Simulation summary

Formula  System  Functional  Length of its I-Si bond to the surface (before the kick) [Å]  Bader charge of the kicked I (before the kick) [e]
H-terminated Si(100)-(2×1) (initially one H per dimer atom) with 6.8 H atoms per nm² replaced by I  recoil ejection of I from the surface, iodine at the very top of the slab, attached through 1 I–Si bond, recoiling perpendicularly outward, 0 K, 1.18 nm² cell  r2SCAN  2.46  -0.48